Computed values

2H-SiC (P63mc), started as wurtzite
functional: WC
structural energy difference relative to the P3m1 form: 4.28 meV atom⁻¹